Task: estimate the PW6B95-D3(BJ)//ωB97X-D3(BJ) result for the reactant complex of the gas-phase protolysis Ti(CH3CH(CH3)O)4 + HI → Ti(CH3CH(CH3)O)3I + CH3CH(CH3)OH (singlet spin state) (remark: not checked against measurements).
Answer: H − H(separated reactants) at 298 K -31.4 kJ mol⁻¹

Q: What does r2SCAN+rVV10 give for the reaction H(surface) + 1/2 Cl2(g) → Cl(surface) + 1/2 H2(g) on 4H-SiC(000-1), with one H on each top C atom, after replacing 6.1 H per nm² by Cl (0.98 nm² cell) (remark: this method missed its lab check on metals; on the hexagonally stacked one of this polytype's two terraces)?
A: The average reaction energy from zero to this coverage is -0.02 eV.

Q: What does HSE06 give for the V_{O}–Mg_{Al} complex in rhombohedral perovskite LAO (energetically preferred configuration in each charge state) (remark: rough, as the host's stress is far from linear; not checked against measurements)?
A: The relaxation volume of the defect with charge 0 is 4.7 Å3.

Q: What does HSE06 ΔSCF give for an Al atom (bonded to 4 N at 1.89 to 1.91 Å; 3.3 Å from the defect's centre; 3.3 Å into the Al0.25Ga0.75N from the interface at the metal face (0001) of Al0.25Ga0.75N) at interstitial H (charge +1; 1.4 Å into the Al0.25Ga0.75N from the interface at the metal face (0001) of Al0.25Ga0.75N) in a stack of Si3N4 on the polar faces of Al0.25Ga0.75N (remark: atoms' shifts narrowly missed their lab check; one small model of the interface; the frozen core made Al's shifts 12% off in test molecules)?
A: The shift in the aluminum 2p core-electron binding energy from its mean inside the pristine Al0.25Ga0.75N is 0.36 eV.

Q: What does PBEsol give for an individual Sb atom on the (100) surface of Mo (remark: not checked against measurements)?
A: The energy change on adsorbing an isolated atom on the surface (negative if bound) is -5.720 eV.

Q: What does r2SCAN molecular dynamics give for the W recoil in tungsten diselenide (2H form, struck atom bound to 6 selenium atoms, supercell of 150 atoms at 0 K on the r2SCAN+rVV10 lattice, initial momentum approx. 3° off [0001] and 48° off the direction toward a bonded neighbour, its line passing 0.2 Å from the Se site 4.9 Å further on) (remark: not checked against measurements; from the kinematics of one head-on collision with a free atom)?
A: The kinematic threshold energy Eth of incident Xe ions for any lasting lattice damage is 16.9 eV and the minimum electron kinetic energy to reach the recoil threshold for any residual lattice damage is 779 keV.

Task: estimate the r2SCAN-D4//ωB97X-D3(BJ) result for the gas-phase dissociation P(SiMe3)Cl2 → PCl2 + SiMe3 (remark: not checked against measurements).
Answer: dissociation energy at 0 K 2.67 eV

Task: estimate the HSE06 result for the V_{Ge}–Sb_{Ge} complex in diamond-cubic germanium (at the measured lattice, charge 0, spin 1/2, about Cs symmetry, nucleus: Ge with 4 Ge at 2.45 to 2.47 Å, 4.09 Å from the atom with the most spin) (remark: the isotropic part lacks core polarization).
Answer: isotropic ⁷³Ge hyperfine constant -15.6 MHz and ⁷³Ge axial hyperfine parameter b (defined by A∥ = a + 2b) -2.10 MHz

Q: What does r²SCAN give for an added gallium atom in amorphous SiO2 of low density (lowest-energy site per supercell, averaged over supercells) (remark: not checked against measurements; the glass is a bond-switching model; inside a band)?
A: The (+2/+1) double donor level above the valence band is -0.29 eV.

Task: estimate the r²SCAN result for the P_{In}–O_{P} complex in zinc-blende indium phosphide (charge +3, C3v symmetry, local vibrational mode: the 4th highest of 5 found about its light atoms, mostly of atoms other than the defect's O and P, in a phonon gap) (remark: its lab check passed, but had no case like this).
Answer: harmonic frequency 269 cm^-1

Task: estimate the r²SCAN result for InAs [F-43m] (under a constant hydrostatic pressure of 8 GPa, in tension along [111], other stresses relaxed, stress and strain counted from the hydrostatic state).
Answer: volume strain εV in tension at ε = 30% 9.4 %

Task: estimate the HSE06 result for the H_{i}–Be_{B} complex in cubic boron arsenide [F-43m, no. 216] (energetically preferred configuration in each charge state) (remark: the pair may not be bound; not checked against measurements).
Answer: (0/-2) charge transition level above the VBM at -1.5% hydrostatic volume change 1.528 eV, (0/-2) charge transition level above the VBM at +1.5% hydrostatic volume change 1.495 eV, charge transition level ε(0/-2) relative to the VBM at -2% biaxial strain in the (001) plane, most favorable defect orientation 1.433 eV, charge transition level ε(0/-2) relative to the VBM at +2% biaxial strain in the (001) plane, most favorable defect orientation 1.286 eV, (0/-2) charge transition level above the VBM at -1% strain under uniaxial stress along [110], most favorable defect orientation 1.443 eV and (0/-2) charge transition level above the VBM at +1% strain under uniaxial stress along [110], most favorable defect orientation 1.442 eV

Task: estimate the rev-vdW-DF2 result for Pd_Si in ScSi(010) (Sc-terminated, site depth 0.4 Å) (axes c < a < b) (remark: this method missed its lab check on pure metals).
Answer: formation energy of substitutional Pd on the Si site (referenced to the elemental solids) 0.29 eV

Task: estimate the HSE06 result for the Si_{In}–Mg_{In} complex in bixbyite indium(III) oxide (energetically preferred configuration in each charge state) (remark: not checked against measurements).
Answer: relaxation volume of the defect with charge 0 -11.9 Å3, min. slope of formation energy vs. (001) biaxial tensile strain across orientational variants of the defect, charge 0 63 meV/%, max. slope of formation energy vs. (001) biaxial tensile strain across orientational variants of the defect, charge 0 179 meV/%, strain sensitivity of the defect formation energy under [110] uniaxial tensile stress, signed minimum over orientations (q = 0) -6 meV/% and strain sensitivity of the defect formation energy under [110] uniaxial tensile stress, signed maximum over orientations (q = 0) 65 meV/%

Task: estimate the r2SCAN+rVV10 result for the reaction N(surface) + 3 HCl(g) → 3 Cl(surface) + NH3(g) on VN(100), bare before modification, with each of 6.0 N per nm² replaced by 3 Cl (0.67 nm² surface cell) (remark: not checked against measurements; a rebuilt layer, which a real surface needn't reach; its electronic state is in doubt).
Answer: average reaction energy from zero to this coverage -2.36 eV and average ΔE of reaction over the coverage range from 3.0 per nm² to the present coverage -1.66 eV

Task: estimate the TASK result for the Se-for-N substitution at a threefold N bonded to three Ga, close to the interface between SiO2 and the polar faces of GaN (SiO2/GaN interface 2, nitrogen-polar (000-1) orientation of the GaN, 1.1 Å into the GaN) (remark: one site in one model; shallow levels aren't counted).
Answer: defect charge q stable over the whole GaN bandgap 0.00 e

Q: What does r2SCAN ΔSCF give for Sc on Ga's site next to Sc on Ga's site in wurtzite GaN [P63mc] (charge 0, atom: N with 4 Ga at 1.96 to 1.98 Å, 3.1 Å from the defect) (remark: such values missed their lab check)?
A: The N 1s core-electron binding energy shift (ΔCEBE) relative to the pristine lattice is 0.10 eV, the initial-state term of ΔEB(N 1s) (defective minus perfect crystal) is 0.17 eV and the screening contribution to the N 1s binding-energy shift with respect to the pristine crystal is -0.07 eV.

Q: What does r²SCAN give for undissociated screw dislocation with interstitial H at its core, in gallium arsenide [F-43m, no. 216] (Burgers vector 1/2⟨110⟩, line along ⟨110⟩, core structure: glide set, reconstructed with a double period, one defect per 16.0 Å of line)?
A: The nearest-neighbor distance of H at the dislocation core, charge state +1 is 1.78 Å, the Löwdin atomic charge of H at the dislocation core (defect charge state +1) is -0.11 e, the distance from the dislocation core center to the most stable site, q = +1 is 0.9 Å and the excess Voronoi volume of its most stable site in the clean dislocation core, for charge state +1 is 3.7 %.

Task: estimate the r2SCAN+rVV10 result for the etch step *TaOCl2 + *Cl → TaOCl3(g) (the Ta is an adatom, and takes Cl from the terrace) on Ta(110) whose terrace holds 4.9 Cl atoms per nm² (1.23 nm² surface cell) (remark: not checked against measurements).
Answer: E_rxn to the isolated products 4.67 eV, ΔE_rxn (to adsorbed products) 0.40 eV and desorption energy (E_des) of the gas-phase product 4.27 eV

Q: What does harmonic transition-state theory on RPBE//rev-vdW-DF2 give for the elementary step cyclo[CH(CH2CH3)CH2CH2CH2CH2]* → cyclo[C(CH2CH3)CH2CH2CH2CH2]* + H* on the Rh(100) surface?
A: The log10(k_rev/s⁻¹) at 300 °C, per site at unit coverages is 7.5 and the log10 of the reactive sticking coefficient at 300 °C is -15.8.

Task: estimate the rev-vdW-DF2 result for the reaction Ti(N(CH3)2)2Cl2* + SiCl3* → Ti(N(CH3)2)2Cl* + SiCl4* on Si-terminated C49-TiSi2(021) (axes a < c < b) (remark: this method puts whole depositions too far uphill).
Answer: reaction energy E_rxn, non-interacting separate adsorbates 0.81 eV

Q: What does HSE06 give for O-vacancy-assisted migration of O-site S in θ-aluminum oxide (path: the lowest for long-range travel along one line, charge 0) (remark: not checked against measurements)?
A: The lowest principal value of the migration dipole tensor, P_saddle − ⟨P_ground⟩ with the ground state averaged over its orientations (positive when it dilates the lattice) is 0.1 eV, the ΔP2 (ΔP1 ≤ ΔP2 ≤ ΔP3), principal values of the saddle-point elastic dipole minus the orientation-averaged ground-state dipole, positive = expansive is 6.0 eV and the ΔP_max, largest principal elastic dipole of the transition state after subtracting the orientation-averaged ground-state dipole (positive for dilatation of the crystal) is 15.3 eV.

Q: What does TASK on r2SCAN geometries give for Zn2SnO4 (P4122) doped with Ta on 6.25% of the Sn sites (7.7×10²⁰ cm⁻³) (non-SOC calculation, ordered array of neutral impurities, host at its undoped r2SCAN lattice constants) (remark: not checked against measurements)?
A: The mean energy of the Ta d level in the conduction band relative to the VBM is 4.62 eV, the Ta d-band minimum in the conduction band (relative to EV) is 4.29 eV, the high-energy edge of the tantalum d level in the conduction band, measured from the top of the valence band is 4.88 eV, the occupancy of the Ta d level in the conduction band is 0.0 % and the projection of the conduction-band Ta d level onto the Ta atom is 63 %.

Task: estimate the LAK on r2SCAN geometries result for an O atom (bonded to 1 In and 3 Zn; 3.54 Å from the defect) at interstitial H (charge +1; as a hydroxyl; nearest metals Zn at 2.4 Å, Zn at 2.5 Å, In at 2.6 Å, In at 2.7 Å and In at 2.7 Å) in amorphous In-Zn oxide (In:Zn = 1:3) (remark: such values missed their lab check; a learned potential made the glass).
Answer: ¹⁷O C_Q -1.18 MHz